crystal & symmetry & case & functional & calculated widest gap near the Fermi level [eV] & calculated gap between filled and empty levels [eV] \\
\hline
Mg$_{2}$Cd$_{4}$Se$_{5}$Te & P3m1, #156 & Zn at the Mg position ($\mathrm{Zn_{Mg}}$) (next to 3 Se and 1 Te), site fraction 1/8 & HSE06 & 1.123 & 1.123 \\